{"compound": "Cd2Ru(CN)6", "space_group": "P-31m", "method": "r2SCAN", "distance to the next valence band [eV]": 0.00}